Simulation summary

[r2SCAN + dilute-defect thermodynamics] trinickel silicide [Pm3̄m], native Ni interstitial, Ni-Ni dumbbell on the Ni site, approximately along ⟨100⟩ (remark: not checked against measurements; uses lower magnetic states in which it wasn't relaxed): effective (Arrhenius) formation energy at 300 °C (stoichiometric crystal) = 3.60 eV, effective (Arrhenius) formation energy at 300 °C (0.2 at.% excess Ni) = 3.35 eV, effective (Arrhenius) formation energy at 300 °C (0.2 at.% excess Si) = 3.85 eV